formula & symmetry & method & remark & net moment [μB per atom] & observed \\
\hline
ScGa & Cmcm & r2SCAN & the magnetic order is undecided & 0.10 & - \\
tellurantimony (Sb2Te3) & - & rev-vdW-DF2 & - & 0.00 & - \\
Ni8HfMg3 & R3m, #160 & r2SCAN & - & 0.00 & - \\
CsCl-type MgSc & - & r2SCAN & the magnetic order is undecided & 0.00 & - \\
TaSe5 & Cmcm & rev-vdW-DF2 & - & 0.00 & - \\
Fe12NdB6 & R-3m, #166 & r2SCAN & 4f moments left out & 1.36 & saturation moment per atom = 1.04 μB (SrNi12B6 type, metastable hexagonal phase) \\
NbLi2H6 & P-62m, #189 & r2SCAN & - & 0.00 & - \\
LiKSO4 & P31c, #159 & r2SCAN+rVV10 & - & 0.00 & - \\
C15 Mo2Hf & - & r2SCAN & - & 0.00 & - \\
Ti2ZrS & Cmcm, #63 & PBEsol & - & 0.00 & - \\
YNi2Ge2 & I4/mmm & r2SCAN & - & 0.00 & - \\
InSiS3 & P-31m, #162 & HSE06 & - & 0.00 & - \\